First-principles data

Q: What does DFT-LDA give for B20 chromium monogermanide in P213, No. 198 (at 9 GPa)?
A: The DOS near E_F (about ±0.2 eV) is 0.973 states/eV per atom, the electron spin polarization in an energy window around E_F is 22.66 % and the largest local magnetic moment (spin contribution) is 0.687 μ_B.